Computed values

[DFT-r2SCAN] amorphous In-Ga-Zn oxide (In:Ga:Zn = 1:2:1), In atom (bonded to 4 O; to 5 O without the defect; 2.87 Å from the defect) at an O vacancy (charge 0; the missing O was bonded to 1 In, 1 Ga and 1 Zn; nearest metals Ga at 1.7 Å, Zn at 1.7 Å, In at 2.9 Å, Ga at 3.1 Å and Ga at 3.2 Å) (remark: not checked against measurements; a learned potential made the glass; includes a lasting rearrangement of the glass; with the core hole its sign may differ): initial-state In 1s binding energy relative to the average for indium in the defect-free film = 0.95 eV, In 1s BE shift (initial state only, same atom, defective minus pristine) = 0.30 eV
[HISS] Si interstitial near the SiO2/Si3N4 interface, 2.3 Å into the amorphous Si3N4 from interface 1, bonded to 2 N at charge +2, bonded to 1 N + 3 Si at charge -2, Fermi level at the VBM of amorphous Si3N4, against Si (remark: one site in one model; its rebonding leaves an atom further out short of a bond; not converged with the cell's size; not checked against measurements): formation energy of the +2 charge state = -1.61 eV